DFT results

With r2SCAN meta-GGA, we obtain for BaCaAg$_4$Ge$_4$ in P4/nmm, No. 129 (superlattice with 2/2 periodicity) an enthalpy of formation of -0.3 eV per atom. Calculations on CsKAu2Cl8 in P-1 (2 + 2 superlattice) with r2SCAN meta-GGA yield an enthalpy of formation of -1.1 eV per atom. Calculations on Zn2Cd2S2SeTe in P-4 (2 + 2 superlattice) with HSE06 hybrid DFT yield an enthalpy of formation of -0.7 eV per atom. Calculations on Ag$_2$Cd$_2$InGa in Pm, No. 6 with r2SCAN meta-GGA yield an enthalpy of formation of 0.0 eV per atom.